Task: estimate the GGA-PBEsol result for Hf3CrN4 (space group R-3m).
Answer: net magnetic moment μ 0.23 μB/atom